First-principles data

## alpha-quartz silica (space group P3<sub>2</sub>21), P<sub>Si</sub> defect, most stable configuration of each charge state
HSE results
remark: not checked against measurements
transition level above the valence band top at a hydrostatic volume change of -1.5% (+1/-1): 5.904 eV
transition level above the valence band top at a hydrostatic volume change of +1.5% (+1/-1): 5.837 eV
transition level above the valence band top at -2% biaxial strain in the (001) plane (+1/-1): 5.995 eV
transition level above the valence band top at +2% biaxial strain in the (001) plane (+1/-1): 5.711 eV
transition level above the valence band top at -1% strain under uniaxial stress along [100] in the most favourable orientation (+1/-1): 5.902 eV
transition level above the valence band top at +1% strain under uniaxial stress along [100] in the most favourable orientation (+1/-1): 5.823 eV

## wurtzite Al<sub>0.75</sub>Sc<sub>0.25</sub>N doped with 8.33% B on the cation sites, (0001) layer under equibiaxial strain of +2%, one Al<sub>32</sub>Sc<sub>12</sub>B<sub>4</sub>N<sub>48</sub> special quasi-random cell, domain-wall-free polarity inversion through the h-BN-like layered structure
r²SCAN+rVV10 results
remark: this method missed its lab check; real films switch at far lower fields
intrinsic coercive field from the path's steepest slope (forward): 15.6 MV/cm
intrinsic coercive field from the path's steepest slope (backward): 18.0 MV/cm

## ordered Hf<sub>0.5</sub>Zr<sub>0.5</sub>O<sub>2</sub> (space group Pc), Al<sub>Zr</sub> defect, polar orthorhombic phase, Hf and Zr in alternate (001) planes, charge +1, spin 1, about C1 symmetry, nucleus: O with 1 Al at 2.03 Å and 2 Hf at 2.17 to 2.32 Å, with the most spin, mean of 2 alike
r²SCAN on HSE06 geometries results
remark: a lower, rearranged state exists
quadrupole coupling eQVzz/h of ¹⁷O: -11.8 MHz
net spin on the atom (in its Voronoi cell): 0.737 electrons

## rock-salt magnesium oxide, N<sub>O</sub> defect, q = -1
r²SCAN results
remark: such values missed their lab check, which had only other elements; the frozen core may make Mg's shifts 10 to 20% too large
initial-state Mg 2p binding-energy shift from the perfect crystal (mean over 6 atoms 2.1 Å from the defect's centre): -0.92 eV

## bare α-Al2O3(0001), surface Al atom (bonded to 3 O, and to O of the adsorbate; 0.3 Å above the adsorbate-free surface's top heavy atom) beside intact adsorbed Si(OEt)4, coverage 0.73 per nm²
r²SCAN ΔSCF on r²SCAN+rVV10 geometries results
remark: its lab check passed, but had no case like this; its calibration, in a metal, may not carry over
core-level Al 2p3/2 binding energy (from the vacuum level of the adsorbate-free surface, calibrated to one measured line): 78.57 eV

## amorphous Ta2O5 with 4.7 OH per nm², reaction O-H* + Ru(PhEt)(Et-chd) → O-Ru(Et-chd)(PhEt·H)* (Ru(PhEt)(Et-chd) = (1-ethyl-1,4-cyclohexadiene)(ethylbenzene)ruthenium), 1.27 nm² cell, gas at 10 Pa
transition-state theory on optB88-vdW//r²SCAN+rVV10 results
remark: r2SCAN+rVV10 missed its lab check on sticking probabilities; a lower path may exist; one patch of a glass that a learned potential made; the slab has a lower form; with estimated vibrations
log10 of the rate constant of the reaction from the adsorbed state in s⁻¹ (250 °C): 2.9

## one Y atom on free-standing monolayer h-BN with a four-atom hole (one N and its three neighbours), at the transition state for passing through
r²SCAN+rVV10 results
distance from the sheet's mid-plane: 0.05 Å
Bader charge of Y: 2.23 e
Hirshfeld moment of Y: 0.04 μB
net spin moment: 3 μB
shortest Y-N distance: 2.37 Å
shortest Y-B distance: 2.82 Å

## wurtzite zinc oxide, N<sub>O</sub>–N<sub>O</sub> complex, charge -1, spin 1/2, about Cs symmetry, nucleus: O with 4 Zn at 1.97 to 2.00 Å, 3.25 Å from the atom with the most spin, mean of 2 alike
r²SCAN on HSE06 geometries results
quadrupole coupling eQVzz/h of ¹⁷O: 0.19 MHz
net spin on the atom (in its Voronoi cell): 0.017 electrons

## reaction Ti(N(CH3)2)3Cp(NH)* → Ti(N(CH3)2)2Cp(NH)* + N(CH3)2* on N/Ti-terminated TiN(100)
RPBE//rev-vdW-DF2 results
remark: the top lies below the separated reactants or products
activation barrier from the adsorbed reactant: -0.06 eV

## an isolated pair of neutral C and Co atoms, lowest electronic state found, spin-unrestricted
scalar-relativistic LDA results
remark: unlike r2SCAN's
net number of unpaired spins (0.2 Å apart): 1
net number of unpaired spins (0.35 Å apart): 1
net number of unpaired spins (0.4 Å apart): 1
net number of unpaired spins (0.5 Å apart): 1

## Pd4 cluster adsorbed on the bare theta-TaN(0001) surface with Ta termination, lowest total energy among the structures sampled, no cluster-surface reaction
r²SCAN+rVV10 results
remark: this method missed its lab check; a larger cell may hold a lower, longer shape; the program warned about an electronic state; the slab's magnetism may be an artefact; this method wrongly makes the bulk metal magnetic
energy per atom relative to the bulk metal: -1.01 eV

## CH3C(O)CHCHCHC(ads) → CH3C(O)CHCCHC(ads) + H(ads) on the Ru(0001) surface
harmonic transition-state theory on r²SCAN+rVV10//rev-vdW-DF2 results
remark: the same calculation in rev-vdW-DF2 missed its lab check on barriers
log10 of the forward rate constant in s⁻¹ (200 °C): 11.5
log10 of the forward rate constant in s⁻¹ (300 °C): 11.8
log10 of the forward rate constant in s⁻¹ (400 °C): 12.1
log10 of the backward rate constant in s⁻¹ (300 °C, per site at unit coverages): 7.7

## amorphous In-Ga-Zn-O (In:Ga:Zn = 2:3:1), O atom (of a hydroxyl; neighbours Ga at 1.85 Å (which has 4 O), In at 2.21 Å (6 O); H at 1.000 Å; 1.0 Å from the defect) at interstitial H (charge +1; as a hydroxyl; nearest metals Ga at 2.4 Å, In at 2.6 Å, In at 2.9 Å, Zn at 3.0 Å and Ga at 3.1 Å)
LAK ΔSCF on r²SCAN geometries results
remark: a learned potential made the glass; includes a lasting rearrangement of the glass; without the cell's charged background, about 0.2 eV higher per unit of positive charge
core-level O 1s binding-energy shift (relative to its element's mean in the defect-free film): 1.18 eV

## Ag + Hg system (two neutral atoms in free space), lowest-energy electronic solution found
scalar-relativistic r²SCAN results
energy of the next electron configuration found above the lowest (0.4 Å apart): 0.55 eV
energy of the next electron configuration found above the lowest (0.45 Å apart): 0.02 eV
energy of the next electron configuration found above the lowest (0.5 Å apart): 0.81 eV
energy of the next electron configuration found above the lowest (0.9 Å apart): 0.70 eV
energy of the next electron configuration found above the lowest (1 Å apart): 0.49 eV
energy of the next electron configuration found above the lowest (1.1 Å apart): 0.81 eV

## bixbyite In2O3 (space group Ia-3), F on O's site, charge +1, no free-carrier scattering, 1e20 defects/cm³
PBEsol (partly with r²SCAN force constants) + T-matrix and Boltzmann transport results
remark: the same calculation in r2SCAN missed its lab check on dopants that give free carriers; the defect's scattering is probably a little low; the change in the bonds probably reaches beyond the atoms calculated
reduction of the lattice thermal conductivity at 300 K: 2.8 %
added thermal resistivity at 300 K: 2.2 m K/kW

## Si(100)-(2×1), with one H on each dimer atom, reaction Si2H6 → SiH2(SiH3)* + H* (opening one of the surface's Si-Si bonds), 1.18 nm² cell
ωB97M-V//r²SCAN+rVV10 results
remark: r2SCAN+rVV10 missed its lab check on barriers
activation barrier (from the adsorbed state): 2.43 eV
transition-state energy (relative to the separated reactants): 1.93 eV

## clean Ir(111), surface Ir atom (bonded to 9 Ir, and to C of the adsorbate; 0.1 Å above the adsorbate-free surface's top heavy atom; one of 3 alike) beside intact adsorbed CF, areal coverage of 0.98 per square nanometer
PBEsol ΔSCF on r²SCAN+rVV10 geometries results
remark: its lab check passed, but had no case like this
core-level Ir 4f7/2 binding energy (from the Fermi level, calibrated to one measured line): 60.55 eV
core-level Ir 4f7/2 binding-energy shift (relative to the substrate's own line): -0.26 eV

## Si + Br system (two neutral atoms in free space), lowest-energy state found, zero impact parameter, as a function of c.m. collision energy
scalar-relativistic Hartree-Fock results
remark: not checked against measurements
distance of closest approach (at 1000 eV): 0.502 Å
distance of closest approach (at 3000 eV): 0.3285 Å

## the gas-phase reaction NbEt5 → NbEt4 + Et
PBE0-D3(BJ) results
Nb-C distance to the leaving ligand in the reactant: 2.191 Å
total Wiberg-Mayer bond order to the leaving ligand: 0.82
relaxed force constant of the bond that breaks: 165 N/m
Bader charge on the leaving ligand in the reactant: -0.44 e
electronic dissociation energy to unrelaxed fragments: 300 kJ/mol

## gaseous PCl3, name: phosphorus trichloride
ωB97M-V//ωB97X-D3(BJ) results
remark: not checked against measurements
adiabatic ionization energy: 9.79 eV
adiabatic electron affinity: 1.25 eV
anion vertical detachment energy: 3.75 eV

## amorphous In-Ga oxide (In:Ga = 2:1), In atom (bonded to 5 O; to 6 O without the defect; 2.43 Å from the defect) at an O vacancy (charge +2; the missing O was bonded to 1 In and 2 Ga; nearest metals Ga at 2.3 Å, Ga at 2.4 Å, In at 2.4 Å, Ga at 3.1 Å and Ga at 3.1 Å)
r²SCAN results
remark: not checked against measurements; a learned potential made the glass; the structure isn't a minimum in HSE06; includes a lasting rearrangement of the glass; without the cell's charged background, about 0.2 eV higher per unit of positive charge; with the core hole its sign may differ
initial-state In 1s binding-energy shift (relative to its element's mean in the defect-free film): 0.38 eV
initial-state In 1s binding-energy shift (relative to the same atom without the defect): -0.03 eV

## WSi2 (space group I4/mmm), free-standing 1.26 nm diameter [110] nanowire, 42 atoms per repeat, as W14Si28, 300 K, current along the wire
PBEsol + non-self-consistent spin-orbit coupling on rescaled r²SCAN geometries results
remark: not checked against measurements; functionals differ widely on its moments; its moments gain little, and may vanish with more k-points; the k-mesh may miscount a channel
ballistic conductance (Fermi level shifted by -0.2 eV): 2.76 G₀
ballistic conductance (Fermi level shifted by -0.1 eV): 1.92 G₀
ballistic conductance (Fermi level shifted by +0.1 eV): 2.51 G₀
ballistic conductance (Fermi level shifted by +0.2 eV): 3.41 G₀

## Sb adatom on a free-standing 1T-ZrS<sub>2</sub> monolayer containing a single top-layer S vacancy, relaxed adsorption geometry, approach from above
r²SCAN+rVV10 results
Bader charge of Sb: -0.60 e
Hirshfeld moment of Sb: 0.51 μB
net spin moment: 1 μB
shortest Sb-Zr distance: 2.98 Å

## gaseous OsMe3⁻, singlet, anion of: trimethylosmium
PBE0-D3(BJ)//ωB97X-D3(BJ) results
electronic energy of the triplet relative to the singlet: 0.32 eV

## gas-phase reaction Ir(allyl)(chd) → Ir(allyl) + chd, chd: 1,3-cyclohexadiene
ωB97M-V//PBE0-D3(BJ) results
remark: not checked against measurements
bond dissociation enthalpy at 298 K: 317.8 kJ/mol
Gibbs energy of reaction at 298 K and 1 bar: 262 kJ/mol
Gibbs energy of reaction at 500 K and 1 bar: 223 kJ/mol
Gibbs energy of reaction at 700 K and 1 bar: 184 kJ/mol

## MgSiO<sub>3</sub> glass, reaction Si-O + H2O → Si-OH + H-O of one molecule with one Si-O bond, one bond selected for low product energy, r = 1.71 Å, CN(attacked Si) = 4 O, CN(leaving O) = 2 Si + 1 Mg, angles to the bond at the leaving atom 112° and 112°
PBE0-D3(BJ) on r²SCAN+rVV10 geometries results
remark: barely checked against measurements; a learned potential made the glass; other bonds change too; probably about 0.2 eV too low, to judge by coupled cluster on molecules; the search is unsure in glasses with a metal; includes the molecule's move from another atom, where it may react more easily
activation barrier (from the molecule's lowest state beside the bond): 2.53 eV

## monoclinic ZrO2 (space group P21/c), Ga migration by the interstitial mechanism, path: the lowest for long-range travel within one plane, charge +3
HSE results
remark: a rival form or path lies close; not checked against measurements
migration volume (positive if pressure raises the barrier): 5.2 Å³
slope of the migration barrier with tensile biaxial strain in the (001) plane: -86 meV/%
slope of the migration barrier with tensile strain under uniaxial stress along [100]: 39 meV/%

## amorphous Si3N4 with 4.3 NH2 and 4.3 NH per nm², reaction N-H* + SiH3(nBu) → N-SiH2(nBu)* + H2 (SiH3(nBu) = butylsilane), 1.16 nm² cell, gas at 10 Pa
transition-state theory on rev-vdW-DF2//r²SCAN+rVV10 results
remark: not checked against measurements; its edge-sharing tetrahedra may be unusually reactive; one patch of a glass that a learned potential made; the slab has a lower form
log10 of the rate constant of desorption of the gaseous product in s⁻¹ (250 °C): 13.0

## tetragonal (P42/nmc) ZrO2 with Mg on 6.25% of the cation sites and compensating vacancies on 3.12% of the O sites, stress-free, one quasi-random Zr30Mg2O62 cell
DFT-LDA results
remark: the same calculation in r2SCAN+rVV10 missed its lab check
mean static permittivity (at fixed strain): 36.2
lowest principal static permittivity (at fixed strain): 22.0
middle principal static permittivity (at fixed strain): 41.3
highest principal static permittivity (at fixed strain): 45.4

## free-standing (111) slab of polar orthorhombic (Pca21) HfO<sub>2</sub> with 2 cation layers, 1×2 slab, polar c axis, 1 extra O²⁻ on the as-cut positive face and as many missing from the as-cut negative face per 90 Å² cell
one-shot HSE06 on r²SCAN+rVV10 orbitals and geometries results
remark: not checked against measurements
energy of the crystal that it was cut from relative to the bulk monoclinic (P21/c) phase: 71.9 meV per cation

## Sc solute at the Σ5(210)[001] STGB in fcc Cu, areal solute density 1/0.86 nm⁻²
r²SCAN results
remark: only its sign was checked against measurements
Rice-Wang change in the work of separation per solute atom (negative if embrittling) (solute at its most stable site on either fracture surface): 0.19 eV
change in the work of separation per area (solute at its most stable site on either fracture surface): 0.04 J/m²

## half-Heusler MgAuSn (space group F-43m), r2SCAN structure
LAK + Boltzmann transport with a constant mean free path results
remark: the same calculation in r2SCAN missed its lab check
ordinary weak-field Hall coefficient at 295 K (negative if electron-like): 2.25 ×10⁻¹⁰ m³/C